{"compound": "SiP2", "space_group": "#55", "system": "freestanding sheet, 2-layer stack", "method": "rev-vdW-DF2", "ionization energy [eV]": 5.4}